La4CuO7 in No. 12; DFT (r2SCAN); magnetization M: 0.0 μB/atom